sphalerite-type ZnO with 8.33% Li occupancy of the cation sites and a compensating vacancy fraction of 4.17% on the O sites, stress-free, one quasi-random Zn44Li4O46 cell / r2SCAN+rVV10 / mean Zn charge state from Bader partitioning, positive for electron loss 1.27 e / mean Li charge state from Bader partitioning, positive for electron loss 0.89 e / mean O charge state from Bader partitioning, positive for electron loss -1.29 e
flat-constrained layered hexagonal ZnO with 8.33% Se substitution on the anion sublattice, stress-free, Zn48O44Se4 cell / r2SCAN+rVV10 / mean Zn charge state from Bader partitioning, positive for electron loss 1.27 e / mean O charge state from Bader partitioning, positive for electron loss -1.30 e / mean Se charge state from Bader partitioning, positive for electron loss -0.87 e
wurtzite ZnO with Cd on 8.33% of the cation sites, (0001) film at -1% biaxial strain, one quasi-random Zn44Cd4O48 cell / r2SCAN+rVV10 / mean Zn charge state from Bader partitioning, positive for electron loss 1.29 e / mean Cd charge state from Bader partitioning, positive for electron loss 1.21 e / mean O charge state from Bader partitioning, positive for electron loss -1.28 e
flat-constrained layered hexagonal ZnO with 2.08% Se substitution on the anion sublattice, stress-free, Zn48O47Se cell / r2SCAN+rVV10 / mean Zn charge state from Bader partitioning, positive for electron loss 1.30 e / mean O charge state from Bader partitioning, positive for electron loss -1.31 e / mean Se charge state from Bader partitioning, positive for electron loss -0.86 e
wurtzite ZnO with Y on 4.17% of the cation sites and compensating vacancies on 2.08% of the cation sites, stress-free, one quasi-random Zn45Y2O48 cell / r2SCAN+rVV10 / mean Zn charge state from Bader partitioning, positive for electron loss 1.28 e / mean Y charge state from Bader partitioning, positive for electron loss 2.19 e / mean O charge state from Bader partitioning, positive for electron loss -1.30 e
rock salt-type ZnO:Li,Sc (4.17% Li, 4.17% Sc, relative to all cations), stress-free, one quasi-random Zn44Li2Sc2O48 cell / r2SCAN+rVV10 / mean Zn charge state from Bader partitioning, positive for electron loss 1.33 e / mean Sc charge state from Bader partitioning, positive for electron loss 2.07 e / mean Li charge state from Bader partitioning, positive for electron loss 0.90 e / mean O charge state from Bader partitioning, positive for electron loss -1.35 e
zinc blende ZnO co-doped with 4.17% Na and 4.17% B on the cation sites, stress-free, one quasi-random Zn44Na2B2O48 cell / r2SCAN+rVV10 / mean Zn charge state from Bader partitioning, positive for electron loss 1.28 e / mean B charge state from Bader partitioning, positive for electron loss 2.42 e / mean Na charge state from Bader partitioning, positive for electron loss 0.85 e / mean O charge state from Bader partitioning, positive for electron loss -1.31 e
zinc blende ZnO with Ga on 8.33% of the cation sites and compensating vacancies on 4.17% of the cation sites, stress-free, one quasi-random Zn42Ga4O48 cell / r2SCAN+rVV10 / mean Zn charge state from Bader partitioning, positive for electron loss 1.28 e / mean Ga charge state from Bader partitioning, positive for electron loss 1.91 e / mean O charge state from Bader partitioning, positive for electron loss -1.28 e